{"compound": "BN (boron nitride)", "space_group": "F-43m, no. 216", "system": "antisite boron on the nitrogen sublattice (B_N), charge -1, spin 1/2, about C3v symmetry", "method": "DD-PBE0 on HSE06 geometries", "total spin population on the B atoms [electrons]": 0.79, "total spin population on the N atoms [electrons]": 0.21}